First-principles data

PBEsol predicts that L21 Cu2MnIn has an intrinsic resistivity at 300 K of 9.0 micro-ohm cm.